Calculated properties

Q: What does optB88-vdW//rev-vdW-DF2 give for Cl* + SiH₄* → HCl* + SiH₃* on Si-terminated NbSi₂(101̄2) (remark: the same calculation in rev-vdW-DF2 missed its lab check; only an estimate, as no saddle converged)?
A: The activation energy relative to the separately adsorbed reactants is 1.39 eV.

Task: estimate the r²SCAN result for an In atom (bonded to 5 O and 1 H; to 5 O without the defect; 1.88 Å from the defect) at an O vacancy holding one H (charge -1; as H on metal; the missing O was bonded to 3 In; nearest metals In at 1.9 Å, In at 2.0 Å, In at 2.2 Å, Zn at 3.0 Å and In at 3.1 Å) in amorphous form of InGaZnO₄ (remark: not checked against measurements; a learned potential made the glass; it may ionize in a larger cell; metals trap two of the electrons, and in HSE06 such forms are almost never as stable as charge +1; without the cell's charged background, about 0.2 eV higher per unit of positive charge; with the core hole its sign may differ).
Answer: initial-state contribution to the In 1s binding energy shift from the average over In atoms in the defect-free film -0.03 eV and In 1s binding energy shift in the initial-state approximation, relative to the same atom without the defect 0.12 eV

Task: estimate the r2SCAN+rVV10 with PBEsol's Born charges and ε∞ result for perovskite SrTiO₃ with 2 Ti replaced by Zr in a supercell of 8 formula units (one quasi-random cell, stress-free, space group Cc, pseudocubic axes a ≤ b ≤ c, single domain at 0 K and fixed strain) (remark: this method missed its lab check; a very soft mode makes the permittivity uncertain along one axis; functionals disagree over twofold along one direction; the cell is polar, so this may be a frozen ferroelectric's response; omits the quantum motion that keeps real SrTiO3 non-polar).
Answer: lowest principal value of the static dielectric constant κ 48.2, principal static dielectric constant ε_2 (ε_1 ≤ ε_2 ≤ ε_3) 158 and static dielectric constant ε_s (largest principal component) 244

Q: What does PBEsol ΔSCF on r2SCAN+rVV10 geometries give for an F atom (bonded to C, and to Hf of the surface) of intact adsorbed hexafluorobutadiene on (1̄11)-oriented monoclinic HfO₂ after surface hydroxylation (2.3 × 10¹⁴ terminal and 2.3 × 10¹⁴ bridging OH groups/cm²) (coverage 0.76 per nm²) (remark: its lab check passed, but had no case like this; a bond of the surface opens)?
A: The F 1s BE (vs. E_vac of the adsorbate-free surface, one-point calibration to experiment) is 693.45 eV.

Task: estimate the HSE result for Tl₅La₃ (Cmcm) (r2SCAN structure, axes b < a < c).
Answer: mean Fermi velocity v_F 4.12 ×10⁵ m/s

Q: What does r2SCAN+rVV10//rev-vdW-DF2 give for the dissociation of Si(CH₃)₂(OC(CH₃)(CHC(CH₃)(O)))* into Si(CH₃)(OC(CH₃)(CHC(CH₃)(O)))* and CH₃* on Ru(0001) (remark: the same calculation in rev-vdW-DF2 missed its lab check)?
A: The activation energy from the adsorbed reactant is 0.28 eV.

Q: What does rev-vdW-DF2 give for the formation of CH₃NH* and an adsorbed hydrogen atom from CH₃NH₂* on silicon-terminated C49-type TiSi₂(021) (Miller indices for a < c < b) (remark: not checked against measurements)?
A: The ΔE_r (each adsorbed species calculated separately) is -0.94 eV.

Q: What does optB88-vdW//r2SCAN+rVV10 give for the reaction RuCpEt(CO)2 → Ru(C5H5)(CO)2* + Et* (RuCpEt(CO)2 = dicarbonyl(cyclopentadienyl)(ethyl)ruthenium) on bare Pt(111) (1.07 nm² cell) (remark: r2SCAN+rVV10 missed its lab check on barriers; a lower path may exist; its electronic state is in doubt)?
A: The activation barrier from the adsorbed state is 1.00 eV and the apparent activation energy relative to the separated reactants is -1.18 eV.

Q: What does BEEF-vdW on rev-vdW-DF2 geometries give for an ordered monolayer of the sulfonic acid C8H18O3S (R-SO3H → RSO3* + H*, R = octyl, H* on a surface anion) on adsorbate-free monoclinic ZrO₂(1̄11) surface (2.25 molecules per nm², 1 per cell) (remark: not checked against measurements)?
A: The SAM formation energy per molecule vs the unfunctionalized surface and gas-phase precursor (negative if exothermic) is -3.01 eV.

Q: What does GGA-PBEsol give for perovskite BaTiO₃ with 3 Ti replaced by Sn in a supercell of 8 formula units (one quasi-random cell, stress-free, space group Cm, pseudocubic axes a ≤ b ≤ c) (remark: the same calculation in PBEsol on the r2SCAN+rVV10 structure missed its lab check)?
A: The electronic contribution to the permittivity along a is 5.36, the high-frequency relative permittivity ε_∞ in the b direction is 5.30 and the c-axis electronic dielectric constant is 5.30.

Q: What does RPBE//r2SCAN+rVV10 give for the etch step (*O)2SiF(OH) + HCl(g) → (*O)SiClF(OH) + *OH (HCl breaking the Si-O back bond) on OH-covered amorphous SiO₂ (4.1 nm⁻²) (at a site where one Si atom starts bonded to F at 1.59, O at 1.59, O at 1.61, O at 1.63 Å, 1.45 nm² cell) (remark: not checked against measurements; one patch of a glass that a learned potential made; one site of one small amorphous model; the reference surface relaxed to a lower form; the surface is metastable, as it has a lower form)?
A: The E_ads before reaction (negative = bound) is -0.15 eV, the energy of reaction, separated reactants to product is 0.83 eV and the ΔE_rxn (separated reactants → product, most favourable site found) is -0.14 eV.

Task: estimate the r2SCAN+rVV10 on rescaled PBEsol geometries result for a large monolayer island on the (111) surface of Al (Fm-3m) (unreconstructed, Wulff shape at 0 K from the A step (close-packed, with a square microfacet), the B step (close-packed, with a triangular microfacet) and the open step along [11-2]) (remark: this method missed its lab check; not converged with the slab's thickness or the k-mesh).
Answer: island width ratio w_max/w_min 1.07, proportion of the island's total edge length formed by A-type steps 32 %, total B-step length normalized to the island perimeter 35 % and ratio of total open [112̄] step length to island perimeter, L_open/L_tot 32 %

Task: estimate the PW6B95-D3(BJ)//ωB97X-D3(BJ) result for the vapor-phase reaction of the amidinate Ir(Me-amd)(CO) with HCl yielding IrH(Me-amd)Cl(CO) (Me-amd: N,N'-dimethylacetamidinate) (remark: the same calculation in ωB97M-V missed its lab check on transition metals' reaction enthalpies).
Answer: ΔH_rxn at 298 K -204.6 kJ/mol

Task: estimate the RPBE on r2SCAN geometries result for W migration by the vacancy mechanism in Ta2AlC (P63/mmc) (on Al's site, paired with a vacancy of Al) (remark: not checked against measurements).
Answer: binding energy of the solute–vacancy pair (positive values mean binding) 0.00 eV

Q: What does HSE give for the V_N–Si_N pair in β-trisilicon tetranitride (charge +1, spin 1/2, on the N site with 3 Si at a mean 1.73 Å and the N site with 3 Si at a mean 1.74 Å, about C1 symmetry, nucleus: Si with 1 N at 1.94 Å and 3 Si at 2.17 to 2.22 Å, part of the defect, 3.6 Å from the atom with the most spin) (remark: the isotropic part lacks core polarization)?
A: The ²⁹Si isotropic hyperfine coupling constant is 11.2 MHz and the axial component b of the ²⁹Si hyperfine tensor (A∥ = a + 2b) is 1.00 MHz.

Task: estimate the CCSD(T)//ωB97X-D3(BJ) result for the gas-phase dissociative electron attachment e⁻ + GeH2Et2 → GeHEt2⁻ + H (remark: not checked against measurements).
Answer: E_th (thermochemical, 0 K) 2.27 eV